Calculated properties

Formula & Space group & Case & Method & Remark & Result \\
\hline
diamond cubic Si & Fd-3m & vanadium (V, which isn't a vacancy) on Si's site, charge 0, spin 1/2, about D2d symmetry, nucleus: Si with 4 Si at 2.35 to 2.36 Å, 3.88 Å from the atom with the most spin, mean of 8 alike & r2SCAN on HSE06 geometries & the ground state is unsure; sensitive to the k-mesh & net spin within the atom's Voronoi cell 0.003 electrons \\
4H-SiC & - & Si vacancy, 4H polytype, charge -2, spin 1, on the quasi-cubic site of Si, about Cs symmetry, nucleus: Si with 4 C at 1.82 to 1.91 Å, 3.68 Å from the atom with the most spin, mean of 4 alike & HSE06 hybrid DFT & not fully relaxed & net spin within the atom's Voronoi cell 0.006 electrons; s-orbital spin population in the atom's PAW sphere -0.003 electrons; spin-up minus spin-down p occupation in the atom's PAW sphere -0.006 electrons; d-orbital spin population in the atom's PAW sphere 0.009 electrons \\
monoclinic HfO2 & P21/c & oxygen divacancy, charge -1, spin 1/2, on the O site with 4 Hf at a mean 2.20 Å and the O site with 4 Hf at a mean 2.20 Å, about Ci symmetry, nucleus: Hf with 7 O at 2.02 to 2.25 Å, 3.91 Å from the atom with the most spin, mean of 2 alike & DD-PBE0 on HSE06 geometries & - & net spin within the atom's Voronoi cell 0.001 electrons \\
monoclinic ZrO2 & - & F on the O site, charge 0, spin 1/2, on the O site with 3 Zr at a mean 2.09 Å, about C1 symmetry, nucleus: Zr with 7 O at 2.03 to 2.29 Å, 3.95 Å from the atom with the most spin & HSE06 hybrid DFT & - & net spin within the atom's Voronoi cell 0.026 electrons; s-orbital spin population in the atom's PAW sphere 0.002 electrons; d-orbital spin population in the atom's PAW sphere 0.020 electrons \\
Si2N2O & Cmc21 & complex formed by an O-on-N antisite defect and the Si vacancy, charge 0, spin 1/2, about C1 symmetry, nucleus: Si with 1 O at 1.61 Å and 3 N at 1.69 to 1.79 Å, 2.51 Å from the atom with the most spin & DD-PBE0 on HSE06 geometries & - & net spin within the atom's Voronoi cell 0.012 electrons \\
zinc-blende Si0.5Ge0.5 & F-43m & complex formed by C on the Si site and the H interstitial, an ordered alloy, charge 0, spin 1/2, about C3v symmetry, nucleus: Ge with 4 Si at 2.39 to 2.40 Å, 3.65 Å from the atom with the most spin, mean of 3 alike & HSE06 hybrid DFT & - & net spin within the atom's Voronoi cell 0.031 electrons; s-orbital spin population in the atom's PAW sphere 0.005 electrons; spin-up minus spin-down p occupation in the atom's PAW sphere 0.011 electrons; d-orbital spin population in the atom's PAW sphere 0.003 electrons \\
alpha-quartz SiO2 & P3221 & complex formed by Sn on the Si site and the O vacancy, charge +1, spin 1/2, about C1 symmetry, nucleus: Si with 4 O at 1.60 to 1.62 Å, 3.29 Å from the atom with the most spin & HSE06 hybrid DFT & this charge is never the stable one & net spin within the atom's Voronoi cell 0.005 electrons; s-orbital spin population in the atom's PAW sphere 0.002 electrons; spin-up minus spin-down p occupation in the atom's PAW sphere 0.004 electrons; d-orbital spin population in the atom's PAW sphere 0.002 electrons \\
ZB GaAs & - & C interstitial, charge 0, spin 1, about Cs symmetry, nucleus: Ga with 4 As at 2.41 to 2.44 Å, 3.52 Å from the atom with the most spin, mean of 2 alike & HSE06 hybrid DFT & - & net spin within the atom's Voronoi cell 0.043 electrons; s-orbital spin population in the atom's PAW sphere 0.008 electrons; spin-up minus spin-down p occupation in the atom's PAW sphere 0.019 electrons; d-orbital spin population in the atom's PAW sphere 0.012 electrons \\
beta-Si3N4 & - & Ta on the Si site, charge 0, spin 1/2, about Cs symmetry, nucleus: Si with 4 N at 1.69 to 1.74 Å, 3.04 Å from the atom with the most spin, mean of 2 alike & r2SCAN on HSE06 geometries & - & net spin within the atom's Voronoi cell 0.013 electrons \\
tetragonal SrTiO3 & - & Cu on the Ti site, charge -2, spin 1/2, about C1 symmetry, nucleus: Ti with 6 O at 1.80 to 2.06 Å, 3.86 Å from the atom with the most spin & PBEsol on HSE06 geometries & some of the distortion may be the host's own & net spin within the atom's Voronoi cell 0.005 electrons \\
α-Al2O3 & R-3c & La on the Al site, charge +2, spin 1, about C1 symmetry, nucleus: La with 10 O at 2.13 to 3.02 Å, part of the defect, 4.14 Å from the atom with the most spin & r2SCAN on HSE06 geometries & - & net spin within the atom's Voronoi cell 0.058 electrons \\
3C-GaP & - & gallium–phosphorus divacancy, charge -1, spin 1/2, about Cs symmetry, nucleus: Ga with 3 P at 2.33 to 2.34 Å, with the most spin, mean of 2 alike & r2SCAN on HSE06 geometries & this charge is never the stable one & net spin within the atom's Voronoi cell 0.243 electrons \\